DFT results

r2SCAN+rVV10 with HSE06 band edges predicts that Se on In's site in In2GeSe [I-42d] has a number of unpaired electrons per defect of charge +1 of 0.00, a number of unpaired electrons per defect of charge 0 of 1 and a number of unpaired electrons per defect of charge -1 of 0.00.
r2SCAN with HSE06 band edges gives Si vacancy in CaGeSiO5 [C2/c] a number of unpaired electrons per defect of charge -4 of 0.00.
r2SCAN with HSE06 band edges gives Al on Ti's site in Ba4PtTi2O10 [Cmce] a number of unpaired electrons per defect of charge +1 of 0.00, a number of unpaired electrons per defect of charge 0 of 1 and a number of unpaired electrons per defect of charge -1 of 0.00.
r2SCAN with HSE06 band edges predicts that a Li vacancy in Li2CaGeO4 [I-42m] (remark: further charges may be stable) has a number of unpaired electrons per defect of charge 0 of 1 and a number of unpaired electrons per defect of charge -1 of 0.00.
r2SCAN with HSE06 band edges gives an As substitutional on Si in SrSi7P10 [P1] (site 1a at 0.42 0.3 0.74) a number of unpaired electrons per defect of charge +1 of 0.00 and a number of unpaired electrons per defect of charge 0 of 1.
r2SCAN with HSE06 band edges predicts that a Eu substitutional on Sb in BaSbO2Cl [Cmcm] (remark: further charges may be stable) has a number of unpaired electrons per defect of charge 0 of 6 and a number of unpaired electrons per defect of charge -1 of 7.
r2SCAN with HSE06 band edges predicts that interstitial H in BaMgTe2O7 [Ama2] has a number of unpaired electrons per defect of charge +1 of 0.00, a number of unpaired electrons per defect of charge 0 of 1 and a number of unpaired electrons per defect of charge -1 of 0.00.
r2SCAN with HSE06 band edges gives a Ga vacancy in CuPt-ordered GaAs0.5P0.5 (site 3a at 0 0 0) (remark: further charges may be stable) a number of unpaired electrons per defect of charge +3 of 0.00, a number of unpaired electrons per defect of charge -1 of 0.00, a number of unpaired electrons per defect of charge -2 of 1 and a number of unpaired electrons per defect of charge -3 of 0.00.